compound	symmetry	system	theory	result
InBNSb	P3m1, no. 156	-	r2SCAN meta-GGA	density of states within about 0.2 eV of the Fermi level 0.116 states/eV per atom; shear modulus (Hill average) 49.78 GPa; Young's modulus (Hill average) 127.5 GPa; elastic constant C11 179.4 GPa; elastic constant C12 67.83 GPa; elastic constant C13 36.02 GPa
Hf2TaS2Se4	-	sheet	DFT (PBE)	density of states within about 0.2 eV of the Fermi level 0.305 states/eV per atom
Ag2Cu2PI	P4mm	-	DFT (PBEsol)	density of states within about 0.2 eV of the Fermi level 0.127 states/eV per atom
CoNiSi₂	Pmn2₁, no. 31	+3.38% shear, axes [001] and [010]	r²SCAN+rVV10	density of states within about 0.2 eV of the Fermi level 0.301 states/eV per atom